Calculated properties

According to PBE+D3(BJ), monoclinic BiVS4 (P2/m) has a smallest first-neighbour distance of bismuth of 2.719 Å and a d_max from Bi to its first coordination shell of 2.721 Å.
According to PBE, monoclinic GeBiSbTe4 (C2/m) has a smallest first-neighbour distance of bismuth of 3.094 Å and a d_max from Bi to its first coordination shell of 3.385 Å.
At the PBEsol level, monoclinic Ba2BiTaO6 (C2/m) shows a smallest first-neighbour distance of bismuth of 2.339 Å and a d_max from Bi to its first coordination shell of 2.343 Å.
At the PBEsol level, rhombohedral BiScO3 (R3c) ((0001) biaxial strain, ε_∥ = -1.5%, ε_⊥ = 0) (remark: doubtful) shows a smallest first-neighbour distance of bismuth of 2.336 Å.
At the PBE+D3(BJ) level, monoclinic Bi2Sb2S3Te3 (Cm) shows a smallest first-neighbour distance of bismuth of 2.742 Å and a d_max from Bi to its first coordination shell of 3.209 Å.
According to PBE, Bi4AsO4Br (C2/m) has a smallest first-neighbour distance of bismuth of 2.227 Å and a d_max from Bi to its first coordination shell of 2.445 Å.
At the r²SCAN+D3(BJ) level, β-BiI (C2/m) shows a smallest first-neighbour distance of bismuth of 3.029 Å and a d_max from Bi to its first coordination shell of 3.124 Å.
According to PBE+D3(BJ), monoclinic BiSbSeTe2 (Cm) has a smallest first-neighbour distance of bismuth of 3.038 Å and a d_max from Bi to its first coordination shell of 3.177 Å.
At the PBE+D3(BJ) level, BiSb3SeTe5 (Cm) shows a smallest first-neighbour distance of bismuth of 3.066 Å and a d_max from Bi to its first coordination shell of 3.154 Å.
At the PBE level, monoclinic In2PtBi2 (C2/c) shows a smallest first-neighbour distance of bismuth of 2.928 Å and a d_max from Bi to its first coordination shell of 2.953 Å.
According to PBEsol, monoclinic BaBiO3 (C2/m) has a smallest first-neighbour distance of bismuth of 2.141 Å and a d_max from Bi to its first coordination shell of 2.288 Å.
At the PBEsol level, monoclinic Ni3Sn2Bi2 (Cm) shows a smallest first-neighbour distance of bismuth of 2.644 Å and a d_max from Bi to its first coordination shell of 2.808 Å.